Simulation summary

transition-state theory on r2SCAN+rVV10 predicts that the reaction [C2F3O2]* + MoO2Cl2 → Cl* + [C2F3O2]MoO2Cl at a full inhibitor layer of CF3COOH (bound by CF3COOH + OH* → C2O2F3* + H2O; 3.4 per nm²) on a-SiO2 with a surface OH coverage of 4.1 per nm² (surface cell area 1.45 nm², p = 10 Pa) (remark: not checked against measurements; one patch of a glass that a learned potential made; the slab has a lower form; with estimated vibrations) has a log₁₀ of the Arrhenius prefactor for the surface reaction starting from the adsorbed state, in s⁻¹, at 400 °C of 11.6 and a log10[k(400 °C)/s⁻¹] for the adsorbed precursor state reacting of -1.3.
r2SCAN predicts that an O atom (bonded to 1 In and 2 Ga; 2.95 Å from the defect) at an O vacancy holding one H (charge +1; as H on metal; the missing O was bonded to 1 In, 1 Ga and 1 Zn; nearest metals Ga at 1.6 Å, Zn at 2.1 Å, In at 2.5 Å, Zn at 3.0 Å and In at 3.6 Å) in amorphous InGaZnO4 of low density (5.24 g/cm³) (remark: such values missed their lab check; a learned potential made the glass) has a nuclear quadrupole coupling constant C_Q of ¹⁷O of 6.02 MHz and an EFG tensor asymmetry of 0.32.